{"formula": "single Ru adatom at a B step (with a triangular microfacet) of Ru(0001), with Co in every third edge site", "xc": "DFT (PBEsol)", "remark": "the same calculation in r2SCAN+rVV10 missed its lab check on metal adatoms; functionals disagree on its spin; the added element's arrangement is assumed", "adsorption energy at the step foot, relative to the free atom (negative = bound) [eV]": -6.826}
{"formula": "single Ir adatom at a close-packed step of fcc Co(100)", "xc": "r2SCAN+rVV10", "remark": "this method missed its lab check on metal adatoms; the adatom is metastable, as it's lower once it enters or rearranges the surface", "adsorption energy at the step foot, relative to the free atom (negative = bound) [eV]": -6.785}
{"formula": "isolated Cu adatom at an Co-alloyed B-type step edge on Cu(111) (Co in alternate edge sites)", "xc": "RPBE", "remark": "the same calculation in r2SCAN+rVV10 missed its lab check on metal adatoms; the added element's arrangement is assumed", "adsorption energy at the step foot, relative to the free atom (negative = bound) [eV]": -2.870}
{"formula": "a single Al adatom at a close-packed step of Al(100)", "xc": "DFT (PBEsol)", "remark": "the same calculation in r2SCAN+rVV10 missed its lab check on metal adatoms", "adsorption energy at the step foot, relative to the free atom (negative = bound) [eV]": -3.533}
{"formula": "a single Rh adatom at a B step (with a triangular microfacet), with Al in every second site of its edge, of Rh(111)", "xc": "RPBE", "remark": "the same calculation in r2SCAN+rVV10 missed its lab check on metal adatoms; the adatom is metastable, as it's lower once it enters or rearranges the surface; the added element's arrangement is assumed", "adsorption energy at the step foot, relative to the free atom (negative = bound) [eV]": -4.465}
{"formula": "W adatom at a close-packed Ag(100) step", "xc": "r2SCAN+rVV10", "remark": "this method missed its lab check on metal adatoms; the adatom is metastable, as it's lower once it enters or rearranges the surface", "adsorption energy at the step foot, relative to the free atom (negative = bound) [eV]": -3.228}
{"formula": "a single Mo adatom at a close-packed step, with Ge in every second site of its edge, of Mo(110)", "xc": "r2SCAN+rVV10", "remark": "this method missed its lab check on metal adatoms; the adatom is metastable, as it's lower once it enters or rearranges the surface; the slab's magnetism may be an artefact; the added element's arrangement is assumed", "adsorption energy at the step foot, relative to the free atom (negative = bound) [eV]": -5.179}
{"formula": "Mo adatom at a close-packed Ir(100) step", "xc": "r2SCAN+rVV10", "remark": "this method missed its lab check on metal adatoms", "adsorption energy at the step foot, relative to the free atom (negative = bound) [eV]": -6.489}